{"formula": "amorphous SiO2 film surface with an areal OH density of 4.1/nm²", "case": "reaction [C6H4N3]* + Mo(CO)6 → [C6H4N3]Mo(CO)5* + CO at a full inhibitor layer of benzotriazole (bound by benzotriazole + OH* → C6H4N3* + H2O; 2.1 per nm²), less one molecule per cell,, cell footprint 1.45 nm²", "xc": "r2SCAN+rVV10", "remark": "not checked against measurements; one patch of a glass that a learned potential made; the reference layer relaxed to a lower form; the slab has a lower form", "final-state energy with products adsorbed, relative to reactants at infinite separation [eV]": 0.26, "reaction energy to the fully separated products, referenced to the separated reactants [eV]": 0.48}